| Crystal | Symmetry | System | Method | Remark | Defect formation enthalpy ΔH_f [eV] |
|---|---|---|---|---|---|
| In6N5As | Cm | neutral In vacancy (site 3 of 4), 36-atom cell, from the pure elements | r²SCAN | doubtful: a label or description may not fit the structure that was computed | 2.30 |
| In₂Ga₂P₃As | Amm2 | neutral missing Ga atom (V_Ga) (next to 4 P), vs. pure elements, 32 atoms/cell | HSE06 | doubtful: it includes the strain energy of another functional's geometry | 5.31 |
| Nb₆VPt | I4/mmm | neutral antisite vanadium on the Nb sublattice (next to 12 Nb, 1 Pt and 1 V), vs. pure elements, 32 atoms/cell | r2SCAN+SOC | - | 0.11 |
| Al4PAs3 | R3m | neutral P-on-As antisite (site 1 of 3), 32-atom cell, from the pure elements | rSCAN | doubtful: it includes the strain energy of another functional's geometry | -0.23 |
| ZnVAlO4 | Imma | neutral Al-on-Zn antisite, 28-atom cell, from the pure elements | PBEsol | - | -2.25 |
| Ir3Ni5Si8 | Cm | neutral Si vacancy (site 5 of 6), 32-atom cell, from the pure elements | HSE06 | doubtful: it includes the strain energy of another functional's geometry | 3.01 |
| Ti2Al5 | P-1 | neutral Al vacancy (site 1 of 3), 28-atom cell, Al-rich | HSE06 | doubtful: it includes the strain energy of another functional's geometry | 1.86 |
| cubic perovskite SrSiO₃ | - | neutral antisite Sr on the Si sublattice (Sr_Si), vs. pure elements, 40 atoms/cell | r2SCAN+rVV10 | - | 8.63 |
| Y₂Ni₄AuAs₃ | P4̄m2 | neutral missing Y atom (V_Y), vs. pure elements, 30 atoms/cell | r²SCAN | - | 4.22 |
| Ga₂AlB₂As₅ | R3m | neutral missing Ga atom (V_Ga) (site 1 of 2), vs. pure elements, 30 atoms/cell | PBEsol | - | 1.66 |
| Rb₂KTeH | P4/mmm | neutral native K interstitial (Kᵢ), vs. pure elements, 40 atoms/cell | LDA | doubtful: it includes the strain energy of another functional's geometry | 1.60 |
| SrMnNiGe₂ | I4̄m2 | neutral missing Mn atom (V_Mn), vs. pure elements, 25 atoms/cell | PBEsol | - | 0.23 |
| NbMoCoAl₉ | P312 | neutral missing Al atom (V_Al) (site 3 of 4), vs. pure elements, 36 atoms/cell | r²SCAN | doubtful | 1.21 |
| ScAl₂ | Cmmm | neutral H interstitial (Hᵢ), 72-atom simulation cell, Al-rich chemical potentials | PET-OMat-S (machine-learned potential) | - | 0.23 |
| In₇GaP₇Sb | Cm | neutral antisite Sb on the P sublattice (Sb_P) (site 5 of 7), vs. pure elements, 32 atoms/cell | LDA | doubtful: it includes the strain energy of another functional's geometry | 0.49 |
| Al7As5Sb2 | I-4m2 | neutral Sb vacancy, 28-atom cell, from the pure elements | rev-vdW-DF2 | doubtful: it includes the strain energy of another functional's geometry | 2.93 |